First-principles data

a-InGaZnO (In:Ga:Zn = 4:1:1), O atom (neighbours In at 2.07 Å (which has 6 O), In at 2.16 Å (4 O), In at 2.28 Å (6 O), In at 2.51 Å (6 O); 3.25 Å from the defect) at an O vacancy (charge +1; the missing O was bonded to 2 In and 1 Ga; nearest metals In at 1.9 Å, In at 2.0 Å, Ga at 2.8 Å, In at 3.2 Å and In at 4.0 Å) by r²SCAN (remark: not checked against measurements; a learned potential made the glass; it may ionize in a larger cell; this form is never the stable one in HSE06) → ¹⁷O Fermi contact term -35.5 MHz, principal ¹⁷O hyperfine coupling constant of smallest magnitude -28.0 MHz, ¹⁷O hyperfine principal value (intermediate in magnitude) -28.2 MHz, largest-magnitude principal component of the oxygen-17 hyperfine interaction -50.3 MHz
loss of one H atom from adsorbed CH3N(CH2)CH3 to the Al/Sc-terminated Al3Sc(111) surface, leaving CH3N(CH2)CH2* and H* by harmonic transition-state theory on RPBE//rev-vdW-DF2 → decadic logarithm of the forward rate coefficient in s⁻¹ at 200 °C -0.3, decadic logarithm of the forward rate coefficient in s⁻¹ at 300 °C 2.0, decadic logarithm of the forward rate coefficient in s⁻¹ at 400 °C 3.7, log10 of the reverse rate constant in s⁻¹ at 300 °C, per site at unit coverages 1.8